Computed values

DFT (LDA) predicts that orthorhombic aluminum niobium oxide AlNbO₄ (#65) (uniaxial [001] strain of +1%) has a mean atomic volume of 10.1 Å³ per atom.